formula & space group & functional & rigidity modulus [GPa] & tensile modulus [GPa] & measured \\
\hline
cubic Gd$_{3}$MgO & Pm-3m & r2SCAN+rVV10 & 42 & 104 & - \\
monoclinic K$_{2}$PbTe$_{2}$ & P2$_{1}$/c & r2SCAN+rVV10 & 7 & 18 & - \\
MoGe2 & P6222 & r2SCAN & 117 & 288 & - \\
PrRh2Pb & Pmma & r2SCAN & 36 & 95 & - \\
triclinic BiZr$_{2}$NbO$_{8}$ & P-1 & r2SCAN+rVV10 & 69 & 179 & - \\
tetragonal Ac$_{5}$GeTe$_{4}$ & I4/m & r2SCAN+rVV10 & 27 & 70 & - \\
tetragonal LiCrTiO$_{4}$ (lithium chromium titanium oxide) & P4$_{3}$22 & r2SCAN+U & 77 & 195 & - \\
ZrTiC & F-43m & r2SCAN & 75 & 189 & - \\
monoclinic Ba$_{2}$SiTe$_{2}$S$_{2}$ & P2$_{1}$/m & r2SCAN+rVV10 & 17 & 44 & - \\
HP-bismuth sesquioxide & P31c & r2SCAN+rVV10 & 38 & 91 & Bi2O3 (β (tetragonal)): Young's modulus 90 GPa (490 nm film on fused quartz, (021) oriented, nanoindentation) \\
orthorhombic ScMoGe & Pnma & r2SCAN & 85 & 212 & - \\
orthorhombic ZrTi$_{2}$N & Cmmm & r2SCAN & 96 & 238 & - \\
hexagonal LaPt$_{4}$B & P6/mmm & r2SCAN & 71 & 189 & - \\
orthorhombic Ti$_{2}$NbSi & Cmcm & PBEsol & 72 & 189 & - \\
famatinite-type Cu$_{3}$SbSe$_{4}$ & - & r2SCAN & 24 & 63 & shear modulus 19 GPa (298 K), Young's modulus 53 GPa (298 K) \\
monoclinic Cd$_{15}$PdO$_{8}$Te$_{8}$ & C2 & r2SCAN & 15 & 41 & - \\